Within r2SCAN ΔSCF, a Zn atom (neighbours O at 1.90, 2.00 and 2.04 Å; H at 1.66 Å; nearest metal Ga at 2.80 Å; 1.66 Å from the defect) at an O vacancy holding one H (charge -1; as H on metal; the missing O was bonded to 1 In and 3 Zn; nearest metals In at 1.6 Å, In at 1.8 Å, Zn at 2.0 Å, Zn at 3.6 Å and In at 3.9 Å) in amorphous InGaZnO4 (cooled at 270 K/ps) (remark: not checked against measurements; a learned potential made the glass; metals trap two of the electrons, and in HSE06 such forms are almost never as stable as charge +1; includes a lasting rearrangement of the glass; without the cell's charged background, about 0.2 eV higher per unit of positive charge) is found to have a zinc 2p core-level binding energy minus its mean value in the film without defects of 0.41 eV.